DFT results

ziesite (copper pyrovanadate) was studied in r2SCAN, where its DOS effective mass md* of the conduction band equals 5.2 mₑ, its effective density of states for electrons at room temperature equals 3e+20 cm^-3, its energy offset of the next same-spin conduction band equals 0.05 eV, its hole eff. mass equals 12 mₑ, its hole density-of-states effective mass equals 7.6 mₑ and its effective density of states in the valence band at room temperature equals 5.2e+20 cm^-3.
C₈H₁₄O₅ [P2₁] was studied in r²SCAN+rVV10, where its DOS effective mass md* of the conduction band equals 2.2 mₑ, its effective density of states for electrons at room temperature equals 8e+19 cm^-3, its E_CB2 − E_CB1 equals 0.28 eV, its hole eff. mass equals 3.7 mₑ, its hole density-of-states effective mass equals 3.5 mₑ and its effective density of states in the valence band at room temperature equals 1.6e+20 cm^-3.
the barium bismuth gold selenide BaBiAuSe₃ [P2₁/m] was studied in r²SCAN+rVV10, where its DOS effective mass md* of the conduction band equals 0.49 mₑ, its effective density of states for electrons at room temperature equals 8.7e+18 cm^-3, its E_CB2 − E_CB1 equals 0.44 eV, its hole eff. mass equals 1.1 mₑ, its hole density-of-states effective mass equals 2.9 mₑ and its effective density of states in the valence band at room temperature equals 1.2e+20 cm^-3.
Within r²SCAN+rVV10, the rubidium lithium tin selenide RbLiSnSe₂ [C2/m] is found to have a DOS effective mass md* of the conduction band of 0.69 mₑ, an effective density of states for electrons at room temperature of 1.4e+19 cm^-3, an E_CB2 − E_CB1 of 0.58 eV, a hole eff. mass of 2.5 mₑ, a hole density-of-states effective mass of 5.3 mₑ and an effective density of states in the valence band at room temperature of 3e+20 cm^-3.
EuGeLi₂S₃Se [Cm] was studied in r2SCAN, where its DOS effective mass md* of the conduction band equals 0.47 mₑ, its effective density of states for electrons at room temperature equals 8.2e+18 cm^-3, its energy offset of the next same-spin conduction band equals 1.16 eV, its hole density-of-states effective mass equals 42 mₑ, its effective density of states in the valence band at room temperature equals 6.8e+21 cm^-3 and its energy separation to the next valence band of the same spin equals 0.00 eV.
Within r²SCAN+rVV10, the potassium indium bromide KIn₄Br₅ [I4/m] is found to have a DOS effective mass md* of the conduction band of 0.97 mₑ, an effective density of states for electrons at room temperature of 2.4e+19 cm^-3, an E_CB2 − E_CB1 of 0.55 eV, a hole eff. mass of 0.55 mₑ, a hole density-of-states effective mass of 1.6 mₑ and an effective density of states in the valence band at room temperature of 4.9e+19 cm^-3.
C₁₄H₆Dy₂K₂O₁₈ [P-1] was studied in r²SCAN+rVV10, where its DOS effective mass md* of the conduction band equals 9.0 mₑ, its effective density of states for electrons at room temperature equals 6.8e+20 cm^-3, its E_CB2 − E_CB1 equals 0.37 eV, its hole eff. mass equals 8.3 mₑ, its hole density-of-states effective mass equals 7.0 mₑ and its effective density of states in the valence band at room temperature equals 4.6e+20 cm^-3.
CaCuHg2F8 [P-1] was studied in r2SCAN, where its DOS effective mass md* of the conduction band equals 0.54 mₑ, its effective density of states for electrons at room temperature equals 1e+19 cm^-3, its energy offset of the next same-spin conduction band equals 0.35 eV, its energy separation to the opposite-spin conduction band minimum equals 0.13 eV, its hole eff. mass equals 13 mₑ and its hole density-of-states effective mass equals 11 mₑ.
Within r2SCAN, LiNb3O8 [Cmcm] is found to have a DOS effective mass md* of the conduction band of 2.0 mₑ, an effective density of states for electrons at room temperature of 7.1e+19 cm^-3, an E_CB2 − E_CB1 of 0.04 eV, a hole eff. mass of 5.8 mₑ, a hole density-of-states effective mass of 9.7 mₑ and an effective density of states in the valence band at room temperature of 7.6e+20 cm^-3.
the gallium molybdenum oxide GaMoO₄ [I4₁md] was studied in r²SCAN+U, where its DOS effective mass md* of the conduction band equals 11 mₑ, its effective density of states for electrons at room temperature equals 9e+20 cm^-3, its energy offset of the next same-spin conduction band equals 0.06 eV, its hole eff. mass equals 6.0 mₑ, its hole density-of-states effective mass equals 15 mₑ and its effective density of states in the valence band at room temperature equals 1.5e+21 cm^-3.
Within r2SCAN, the lithium bismuth gallium oxide Li₄BiGaO₆ [C2] is found to have a DOS effective mass md* of the conduction band of 0.62 mₑ, an effective density of states for electrons at room temperature of 1.2e+19 cm^-3, an E_CB2 − E_CB1 of 4.12 eV, a hole eff. mass of 2.7 mₑ, a hole density-of-states effective mass of 12 mₑ and an effective density of states in the valence band at room temperature of 1e+21 cm^-3.
ClO₃SeTb [Pnma] was studied in r2SCAN, where its DOS effective mass md* of the conduction band equals 13 mₑ, its effective density of states for electrons at room temperature equals 1.1e+21 cm^-3, its E_CB2 − E_CB1 equals 0.00 eV, its hole eff. mass equals 4.4 mₑ, its hole density-of-states effective mass equals 7.5 mₑ and its effective density of states in the valence band at room temperature equals 5.2e+20 cm^-3.
Within r²SCAN+U+rVV10, Al₂Cl₆I₂Mn [C2/m] is found to have a DOS effective mass md* of the conduction band of 13 mₑ, an effective density of states for electrons at room temperature of 1.2e+21 cm^-3, an energy offset of the next same-spin conduction band of 0.12 eV, a hole eff. mass of 16 mₑ, a hole density-of-states effective mass of 11 mₑ and an effective density of states in the valence band at room temperature of 8.8e+20 cm^-3.
C₁₀H₁₄O₃ [P2₁] was studied in r²SCAN+rVV10, where its DOS effective mass md* of the conduction band equals 9.2 mₑ, its effective density of states for electrons at room temperature equals 7e+20 cm^-3, its E_CB2 − E_CB1 equals 0.07 eV, its hole eff. mass equals 15 mₑ, its hole density-of-states effective mass equals 9.1 mₑ and its effective density of states in the valence band at room temperature equals 6.9e+20 cm^-3.
the francium manganese oxide Fr₃MnO₄ [Imm2] was studied in r²SCAN+U+rVV10, where its DOS effective mass md* of the conduction band equals 17 mₑ, its effective density of states for electrons at room temperature equals 1.8e+21 cm^-3, its energy offset of the next same-spin conduction band equals 0.00 eV, its hole eff. mass equals 12 mₑ, its hole density-of-states effective mass equals 13 mₑ and its effective density of states in the valence band at room temperature equals 1.2e+21 cm^-3.
Within r2SCAN, the magnesium arsenide MgAs₄ [P4₁2₁2] is found to have a DOS effective mass md* of the conduction band of 2.7 mₑ, an effective density of states for electrons at room temperature of 1.1e+20 cm^-3, an E_CB2 − E_CB1 of 0.03 eV, a hole eff. mass of 1.2 mₑ, a hole density-of-states effective mass of 1.2 mₑ and an effective density of states in the valence band at room temperature of 3.5e+19 cm^-3.